Relaxed structures from a DFT study of randomly placed In atoms on Ru sites in Ru (P63/mmc); 3.1 per 100 lattice sites

They can include metastable forms, forms that only their symmetry keeps from distorting, and reference structures, such as a clean host or a free molecule. Many lattices were held, and may come from another functional. Learned potentials proposed many of the starting structures, and made any amorphous part.

A periodic cell (6 In and 186 Ru atoms), relaxed in PBEsol with the lattice free:
192
Lattice="5.3894 -9.3361 -8.5363 10.7752 0.0021 8.5319 -5.3903 -9.3338 8.5331" pbc="T T T"
Ru 5.356 -10.89 -5.413
Ru 6.745 -8.526 -5.414
Ru 4.037 -8.561 -5.347
Ru 5.343 -7.722 -3.278
Ru 8.129 -7.71 -3.261
Ru 5.347 -12.52 -3.193
Ru 2.693 -12.446 -3.209
In 6.729 -10.161 -3.222
Ru 3.975 -10.111 -3.2
Ru 2.703 -7.78 -3.236
Ru 4.044 -5.451 -3.231
Ru 9.474 -10.081 -3.131
Ru 1.381 -8.572 -1.151
Ru 2.695 -15.554 -1.083
Ru 1.342 -13.23 -1.069
Ru 6.731 -13.219 -1.065
Ru 2.69 -10.899 -1.062
Ru 10.782 -10.89 -1.052
Ru 3.973 -8.563 -1.082
Ru 9.488 -8.556 -1.051
Ru 2.732 -6.283 -1.076
Ru 5.358 -6.156 -1.077
Ru 8.123 -6.146 -1.066
In 1.352 -3.884 -1.074
Ru 4.102 -3.905 -1.114
Ru 4.04 -13.228 -1.045
Ru 5.335 -10.956 -0.991
Ru 8.132 -10.947 -0.978
In 6.733 -8.505 -1.009
Ru 12.119 -8.524 -1.047
Ru -0.01 -17.1 1.044
Ru 2.701 -17.101 1.038
Ru 6.744 -5.476 1.039
Ru 5.386 -3.141 0.98
Ru 1.351 -14.777 1.067
Ru 4.041 -14.786 1.062
Ru 6.738 -14.782 1.068
Ru 5.385 -12.465 1.097
Ru 8.085 -12.466 1.098
Ru 0.003 -12.449 1.053
Ru 2.688 -12.441 1.07
Ru 10.761 -12.446 1.092
Ru 1.373 -10.174 1.069
Ru 4.037 -10.108 1.079
Ru 9.437 -10.106 1.075
Ru 12.115 -10.1 1.08
Ru 14.808 -10.088 1.067
In -0.003 -7.793 1.078
Ru 2.75 -7.789 1.088
Ru 10.781 -7.783 1.079
Ru 13.477 -7.771 1.057
Ru 1.386 -5.428 1.138
Ru 4.03 -5.448 1.064
Ru 9.439 -5.449 1.05
Ru -0.039 -3.116 1.138
Ru 2.726 -3.113 1.136
Ru 1.344 -0.773 1.063
Ru 6.737 -10.156 1.15
Ru 5.341 -7.767 1.162
Ru 8.13 -7.758 1.159
Ru 6.748 -3.98 3.106
Ru 9.45 -3.901 3.106
Ru 2.679 -1.566 3.132
Ru 4.021 -17.832 3.182
Ru 2.699 -15.551 3.167
Ru 8.081 -15.561 3.201
Ru -0.008 -15.537 3.165
Ru 5.392 -15.546 3.199
Ru -1.338 -13.222 3.172
Ru 1.348 -13.219 3.191
Ru 4.04 -13.225 3.196
Ru 6.738 -13.223 3.197
Ru 9.43 -13.224 3.209
Ru 12.116 -13.226 3.216
Ru -0.001 -10.885 3.205
Ru 2.696 -10.894 3.203
Ru 5.379 -10.902 3.223
Ru 8.094 -10.902 3.226
Ru 10.773 -10.889 3.2
Ru 13.458 -10.886 3.192
Ru 4.034 -8.571 3.233
Ru 6.735 -8.563 3.189
Ru 9.446 -8.572 3.22
Ru 12.124 -8.56 3.197
Ru 2.699 -6.23 3.218
Ru 5.38 -6.219 3.214
Ru 8.077 -6.204 3.218
Ru 10.774 -6.235 3.169
Ru 13.477 -6.223 3.175
Ru -1.372 -3.895 3.219
Ru 1.347 -3.882 3.202
Ru 4.023 -3.946 3.209
In 5.42 -1.565 3.197
Ru -1.383 -8.568 3.273
Ru 1.373 -8.578 3.283
Ru -0.008 -6.197 3.29
Ru 12.115 -5.472 5.234
Ru 10.807 -3.078 5.248
Ru 5.398 -17.116 5.321
Ru 8.091 -17.101 5.339
Ru 1.346 -14.784 5.312
Ru 4.033 -14.769 5.314
Ru 6.74 -14.769 5.331
Ru 9.429 -14.77 5.332
Ru 12.124 -14.778 5.334
Ru 8.083 -12.45 5.337
Ru -2.679 -12.421 5.253
Ru 0.008 -12.439 5.297
Ru 2.699 -12.442 5.337
Ru 5.387 -12.441 5.33
Ru 10.77 -12.445 5.341
Ru -1.344 -10.122 5.326
Ru 1.348 -10.127 5.343
Ru 4.044 -10.122 5.323
Ru 6.727 -10.119 5.333
Ru 9.424 -10.13 5.32
Ru 12.129 -10.134 5.323
Ru -2.708 -7.768 5.337
Ru -0.008 -7.781 5.334
Ru 5.388 -7.776 5.339
Ru 8.072 -7.783 5.311
Ru 10.77 -7.778 5.333
Ru 6.709 -5.51 5.34
Ru 9.448 -5.498 5.315
Ru 4.035 -5.446 5.348
Ru 2.727 -3.195 5.34
In 8.053 -3.094 5.313
Ru 2.699 -7.784 5.355
Ru -1.36 -5.431 5.354
Ru 1.347 -5.444 5.363
Ru 5.307 -3.145 5.43
Ru 6.722 -0.687 5.422
Ru 1.342 -13.226 7.439
Ru 2.713 -10.889 7.443
Ru -2.676 -10.828 7.439
Ru 6.724 -8.561 7.444
Ru 9.396 -8.566 7.388
Ru 1.35 -8.54 7.447
Ru 10.729 -6.243 7.405
Ru 9.439 -17.889 7.473
Ru 5.382 -15.554 7.451
Ru 8.086 -15.543 7.455
Ru 10.774 -15.546 7.454
Ru 4.044 -13.227 7.453
Ru 6.738 -13.222 7.467
Ru 9.429 -13.22 7.452
Ru -0.008 -10.892 7.465
Ru 5.39 -10.884 7.47
Ru 8.078 -10.896 7.452
Ru 10.766 -10.888 7.46
Ru -4.048 -8.55 7.47
Ru -1.353 -8.553 7.451
Ru 4.042 -8.555 7.47
Ru -0.002 -6.224 7.482
Ru 2.692 -6.231 7.477
Ru 5.378 -6.236 7.485
Ru 8.08 -6.224 7.471
Ru 4.016 -3.9 7.512
Ru 9.376 -3.908 7.515
Ru 8.096 -1.517 7.549
Ru 10.74 -1.487 7.459
Ru 6.72 -3.924 7.558
Ru -1.363 -10.091 9.521
Ru 1.373 -10.083 9.509
Ru 6.736 -14.78 9.581
Ru 9.421 -14.778 9.587
Ru 2.693 -12.447 9.59
Ru 5.395 -12.441 9.566
Ru 8.083 -12.432 9.586
Ru 9.398 -10.17 9.579
Ru 4.05 -10.103 9.565
Ru 6.743 -10.11 9.605
Ru 0 -7.777 9.583
Ru 2.692 -7.769 9.593
Ru 5.397 -7.781 9.605
Ru 8.015 -7.774 9.598
Ru 6.727 -5.456 9.627
Ru 4.035 -5.45 9.613
Ru 9.384 -5.397 9.616
Ru 8.077 -3.111 9.604
Ru 2.773 -10.853 11.64
Ru 6.746 -13.223 11.718
Ru 5.376 -10.872 11.71
Ru 8.088 -10.88 11.71
Ru 6.733 -8.552 11.73
Ru 1.377 -8.489 11.722
Ru 4.039 -8.542 11.718
Ru 5.391 -6.216 11.745
Ru 8.079 -6.225 11.732
Ru 6.73 -10.108 13.86
Ru 4.077 -10.047 13.85
Ru 5.38 -7.776 13.854

A periodic cell (6 In and 186 Ru atoms), relaxed in PBEsol with the lattice free:
192
Lattice="-8.0838 9.3324 -4.2689 -2.6947 4.6634 12.8007 10.783 9.3354 -0.0022" pbc="T T T"
Ru -6.736 8.55 -3.206
Ru -5.387 10.883 -3.195
Ru -2.697 10.892 -3.209
Ru -4.005 13.139 -3.192
Ru -1.353 13.227 -3.19
Ru 0 15.53 -3.207
Ru 2.698 15.564 -3.199
Ru 1.37 17.888 -3.218
Ru -1.358 5.445 -1.079
Ru -4.032 5.453 -1.1
Ru -5.388 7.777 -1.062
Ru -2.679 7.786 -1.094
Ru -0.078 7.767 -1.063
In 2.648 7.795 -1.079
Ru -6.733 10.123 -1.087
Ru -4.044 10.121 -1.082
Ru -1.34 10.104 -1.071
Ru 6.75 10.108 -1.082
Ru 1.317 10.188 -1.075
Ru -5.383 12.44 -1.062
Ru -2.689 12.438 -1.055
Ru -0.003 12.439 -1.069
Ru 2.683 12.446 -1.075
Ru 5.402 12.45 -1.056
Ru 8.103 12.442 -1.1
Ru -1.339 14.781 -1.057
Ru 1.356 14.778 -1.082
Ru 4.041 14.794 -1.107
Ru 0.034 17.097 -1.149
Ru 2.699 17.109 -1.101
Ru 4.066 10.186 -1.043
Ru -6.775 8.569 0.981
Ru -4.011 8.574 0.982
Ru 5.391 10.87 0.997
Ru 4.017 13.246 0.975
Ru 6.777 13.248 0.977
Ru 5.394 15.518 0.984
Ru 2.698 15.568 1.045
Ru 1.407 17.899 1.047
Ru -0.004 1.563 1.06
Ru 1.32 3.806 1.078
Ru -1.334 3.89 1.059
Ru -2.691 6.231 1.057
Ru -0.065 6.231 1.061
In 2.691 6.156 1.126
Ru 5.451 6.206 1.06
Ru -1.35 8.556 1.072
Ru 1.288 8.618 1.138
Ru 4.073 8.601 1.102
Ru 6.756 8.557 1.084
Ru -8.086 10.887 1.058
Ru -5.388 10.881 1.066
Ru -2.701 10.89 1.053
Ru 0.008 10.894 1.07
Ru 2.691 10.879 1.064
Ru 8.094 10.896 1.053
Ru -6.74 13.204 1.085
Ru -4.039 13.211 1.087
Ru -1.345 13.227 1.061
Ru 1.338 13.239 1.06
Ru -2.713 15.493 1.095
Ru 0.032 15.495 1.056
In -1.343 17.879 1.081
Ru 5.37 7.759 3.138
Ru 6.792 10.093 3.133
Ru -0.009 3.105 3.21
Ru -3.983 5.454 3.202
Ru -1.345 5.451 3.207
In -5.387 7.797 3.192
Ru -2.63 7.765 3.206
Ru -0.011 7.768 3.213
Ru -1.356 10.112 3.191
Ru 1.345 10.127 3.223
Ru 4.012 10.066 3.223
Ru 9.436 10.114 3.19
Ru -6.765 10.173 3.203
Ru -4.013 10.174 3.196
Ru -8.08 12.432 3.216
Ru -5.391 12.436 3.193
Ru -2.696 12.43 3.198
Ru 2.639 12.446 3.19
In 5.401 12.447 3.183
Ru 0.011 12.455 3.206
Ru 8.153 12.456 3.182
Ru -4.041 14.771 3.214
Ru -1.349 14.784 3.206
Ru 1.351 14.773 3.204
Ru 3.99 14.791 3.197
Ru 2.638 17.104 3.205
Ru 1.354 19.442 3.195
Ru 1.31 5.412 3.296
Ru 4.076 5.407 3.291
Ru 2.698 7.81 3.272
Ru -2.725 17.081 3.273
Ru 0.039 17.102 3.277
Ru -2.692 6.231 5.345
Ru 2.693 6.218 5.33
Ru -1.346 8.55 5.335
Ru -8.09 10.893 5.337
Ru -5.389 10.884 5.332
Ru -2.695 10.889 5.343
Ru -0.008 10.877 5.318
Ru 2.695 10.872 5.308
Ru 8.13 10.946 5.334
Ru -9.424 13.225 5.338
Ru -6.738 13.22 5.336
Ru -4.049 13.215 5.334
Ru -1.361 13.228 5.305
Ru 1.343 13.222 5.345
Ru -5.387 15.54 5.322
Ru -0.014 15.555 5.328
Ru 2.712 15.576 5.315
Ru -1.347 17.885 5.324
Ru 1.354 17.901 5.35
Ru 0.02 20.23 5.346
Ru -1.35 3.884 5.355
Ru -0.012 6.225 5.361
Ru -4.011 8.572 5.408
Ru 1.347 8.556 5.356
Ru 3.984 8.551 5.366
Ru 5.351 10.905 5.41
Ru 4.039 13.232 5.397
Ru 6.778 13.236 5.414
Ru -2.698 15.536 5.356
Ru 5.388 15.523 5.408
Ru -4.051 17.887 5.355
Ru 4.023 17.911 5.4
Ru -1.356 10.101 7.439
Ru -2.708 12.437 7.437
Ru -0.035 12.42 7.386
Ru 2.725 12.414 7.393
Ru -1.338 14.785 7.444
Ru 1.357 14.829 7.366
Ru -0.003 17.115 7.45
Ru 1.341 5.443 7.475
Ru -1.346 5.452 7.475
Ru -5.391 7.778 7.451
Ru -2.687 7.768 7.482
Ru -0.001 7.768 7.474
Ru 2.692 7.766 7.477
Ru -6.738 10.126 7.47
Ru -4.044 10.121 7.479
Ru 1.357 10.11 7.46
Ru 4.049 10.094 7.477
Ru -8.083 12.446 7.479
Ru -5.398 12.441 7.452
Ru 5.403 12.45 7.462
Ru 8.104 12.448 7.495
Ru -6.731 14.767 7.463
Ru -4.044 14.768 7.464
Ru 4.03 14.784 7.482
Ru 6.756 14.781 7.498
Ru -5.391 17.099 7.46
Ru -2.688 17.104 7.46
Ru 2.695 17.12 7.474
Ru -1.333 19.445 7.47
Ru 1.35 19.451 7.453
Ru 0.017 21.777 7.46
Ru 6.748 10.142 7.557
Ru -0.019 10.812 9.536
Ru -1.431 13.247 9.516
In 1.396 13.253 9.533
Ru -2.69 6.216 9.6
Ru -0.001 6.212 9.615
Ru -1.348 8.545 9.578
Ru 1.352 8.532 9.588
Ru -4.042 8.552 9.593
Ru 2.729 10.828 9.584
Ru -8.081 10.894 9.598
Ru -5.394 10.894 9.587
Ru -2.693 10.895 9.592
Ru 5.382 10.899 9.613
Ru -6.737 13.214 9.595
Ru -4.039 13.21 9.578
Ru 4.128 13.228 9.603
Ru 6.735 13.218 9.609
Ru -2.696 15.555 9.587
Ru -0.041 15.615 9.6
Ru 2.749 15.626 9.578
Ru 5.396 15.558 9.597
Ru -1.333 17.883 9.584
Ru 1.343 17.883 9.597
Ru 4.043 17.889 9.589
Ru -1.35 5.439 11.728
Ru -2.689 7.768 11.723
Ru 0.003 7.776 11.738
Ru -1.408 10.034 11.682
Ru 1.404 10.046 11.668
Ru 4.06 10.101 11.738
Ru 5.398 12.442 11.735
Ru 2.779 12.423 11.793
Ru 6.746 14.773 11.753

A periodic cell (6 In and 186 Ru atoms), relaxed in PBEsol with the lattice free:
192
Lattice="1.3508 -2.3355 12.7979 -12.1278 -6.9993 -0.0018 6.7361 -11.6636 -4.2616" pbc="T T T"
Ru 2.66 -12.422 -3.285
Ru 5.414 -12.444 -3.264
Ru -5.379 -17.098 -3.224
Ru -2.688 -17.1 -3.19
Ru -4.039 -14.762 -3.181
Ru -1.368 -14.768 -3.212
Ru 1.351 -14.78 -3.197
Ru -0.025 -12.43 -3.234
Ru 4.034 -10.102 -3.177
Ru 1.258 -13.187 -1.15
Ru -1.317 -8.564 -1.161
Ru -2.69 -6.176 -1.154
Ru -4.038 -17.886 -1.074
Ru -5.393 -15.551 -1.069
Ru -0.031 -15.578 -1.139
Ru -2.703 -15.541 -1.082
Ru -6.739 -13.214 -1.072
Ru -4.048 -13.214 -1.066
Ru -1.347 -13.212 -1.071
In 4.023 -13.216 -1.063
Ru -8.086 -10.89 -1.065
Ru -5.4 -10.895 -1.083
Ru -2.703 -10.876 -1.083
Ru -0.021 -10.883 -1.083
Ru 2.627 -10.833 -1.148
Ru 5.456 -10.836 -1.129
Ru -6.752 -8.56 -1.09
Ru -4.075 -8.575 -1.143
Ru 1.357 -8.558 -1.077
Ru 4.048 -8.52 -1.137
Ru -0.002 -6.214 -1.078
Ru 2.691 -6.208 -1.073
Ru 1.349 -3.885 -1.062
Ru -5.326 -17.088 1.043
Ru -4.074 -10.178 1.007
Ru -8.085 -7.788 1.049
Ru -5.471 -7.766 1.002
In -2.654 -7.757 1.02
Ru -6.745 -5.448 1.037
Ru -4.078 -5.41 1.035
Ru -1.291 -5.381 1.046
Ru -2.687 -3.149 0.98
Ru -2.693 -17.097 1.054
Ru -4.034 -14.78 1.071
Ru -1.409 -14.77 1.067
In 1.351 -14.781 1.072
Ru -6.702 -14.726 1.072
Ru -8.087 -12.453 1.062
Ru 5.445 -12.501 1.13
Ru -5.41 -12.443 1.061
Ru -2.695 -12.442 1.057
Ru -0.046 -12.385 1.064
Ru -1.32 -10.175 1.079
Ru -9.433 -10.104 1.057
Ru -6.738 -10.105 1.065
Ru 1.27 -10.093 1.073
In 4.047 -10.114 1.075
Ru -10.769 -7.791 1.081
Ru 0.077 -7.757 1.06
Ru 2.658 -7.72 1.064
Ru 1.361 -5.45 1.068
Ru -0.006 -3.103 1.056
Ru 2.662 -12.428 1.156
Ru -4.037 -17.852 3.135
Ru -4.054 -3.96 3.129
Ru -1.351 -17.89 3.216
Ru -5.398 -15.554 3.198
Ru -2.696 -15.553 3.2
Ru -6.731 -13.215 3.206
Ru -4.043 -13.217 3.207
Ru -1.357 -13.218 3.21
Ru 4.038 -13.217 3.194
Ru 6.733 -13.241 3.157
Ru -5.434 -10.951 3.204
Ru -8.081 -10.894 3.194
Ru -2.664 -10.941 3.203
Ru -0.009 -10.889 3.224
Ru -9.433 -8.554 3.196
Ru -6.813 -8.571 3.2
Ru 1.354 -8.549 3.218
Ru -8.072 -6.228 3.198
Ru -5.418 -6.153 3.181
Ru -0.004 -6.218 3.197
Ru 2.705 -6.225 3.212
Ru -1.295 -3.944 3.207
Ru 1.355 -3.886 3.21
Ru 0.066 -1.566 3.186
Ru -0.03 -15.574 3.279
Ru 2.718 -15.583 3.286
Ru 1.332 -13.196 3.294
Ru 2.669 -10.894 3.293
Ru 5.427 -10.898 3.292
In -4.083 -8.576 3.251
Ru -1.268 -8.574 3.272
Ru 4.047 -8.521 3.275
Ru -2.66 -6.153 3.256
In -4.03 -19.44 5.342
Ru -2.658 -17.052 5.341
Ru -4.048 -14.785 5.334
Ru 1.339 -14.777 5.323
Ru 4.057 -14.771 5.347
Ru -8.082 -12.445 5.33
Ru -5.393 -12.447 5.344
Ru -2.69 -12.445 5.336
Ru -9.419 -10.129 5.319
Ru -6.733 -10.118 5.33
Ru 4.047 -10.106 5.328
Ru -8.072 -7.769 5.328
Ru -6.761 -5.501 5.348
Ru 1.363 -5.451 5.336
Ru 0.001 -3.107 5.318
Ru -5.413 -17.055 5.352
Ru -0.005 -17.12 5.354
Ru -6.721 -14.776 5.352
Ru -1.367 -14.779 5.353
Ru 2.705 -12.451 5.358
Ru -0.017 -12.434 5.352
Ru 5.328 -12.449 5.361
Ru -4.046 -10.165 5.419
Ru -1.355 -10.125 5.362
Ru 1.332 -10.106 5.353
Ru -10.771 -7.78 5.351
Ru -5.427 -7.764 5.424
Ru -2.659 -7.753 5.41
Ru 0.028 -7.778 5.352
Ru 2.695 -7.767 5.352
Ru -4.022 -5.518 5.362
Ru -1.328 -5.447 5.357
Ru -2.613 -3.141 5.415
Ru -9.395 -8.587 7.393
Ru 0.014 -6.225 7.449
Ru -1.354 -17.889 7.471
Ru -4.043 -17.846 7.547
Ru -0.005 -15.555 7.476
Ru 2.677 -15.558 7.45
Ru -5.393 -15.543 7.471
Ru -2.696 -15.545 7.481
Ru -6.738 -13.222 7.472
Ru -4.043 -13.224 7.461
Ru -1.347 -13.224 7.465
Ru 1.342 -13.22 7.464
Ru 4.033 -13.205 7.454
Ru 6.713 -13.224 7.531
Ru -8.077 -10.897 7.453
Ru -5.397 -10.901 7.479
Ru -2.683 -10.898 7.488
Ru 0 -10.886 7.472
Ru 2.699 -10.885 7.476
Ru 5.394 -10.895 7.476
Ru -6.739 -8.564 7.476
Ru -4.039 -8.557 7.466
Ru -1.326 -8.563 7.479
Ru 1.359 -8.554 7.471
Ru 4.045 -8.547 7.469
Ru -5.393 -6.209 7.485
Ru -2.684 -6.22 7.487
Ru 2.704 -6.224 7.471
Ru -1.329 -3.904 7.498
Ru 1.357 -3.89 7.459
Ru -5.393 -17.091 9.604
Ru -6.736 -14.778 9.608
Ru -4.046 -14.778 9.594
Ru -1.351 -14.774 9.61
Ru -5.389 -12.452 9.609
Ru -2.703 -12.457 9.582
Ru -0.007 -12.452 9.58
Ru -8.083 -12.436 9.597
Ru 2.672 -12.435 9.587
Ru -9.399 -10.175 9.598
Ru -6.745 -10.114 9.586
Ru -4.051 -10.112 9.58
Ru -1.349 -10.109 9.6
Ru 1.364 -10.1 9.589
Ru 4.039 -10.098 9.569
Ru -8.018 -7.776 9.599
Ru -5.394 -7.779 9.594
Ru -2.7 -7.777 9.57
Ru 0.013 -7.772 9.583
Ru 2.697 -7.782 9.605
Ru -4.038 -5.466 9.619
Ru -1.342 -5.44 9.603
Ru 1.355 -5.445 9.601
Ru -0.021 -3.176 9.595
Ru -8.081 -10.894 11.729
Ru -6.73 -8.56 11.737
Ru -4.034 -8.549 11.71
Ru -5.386 -6.219 11.729
Ru -2.708 -6.233 11.714
Ru 0.024 -6.221 11.704
Ru 1.367 -3.89 11.713
Ru -9.391 -8.577 11.803
Ru -1.347 -3.892 11.753
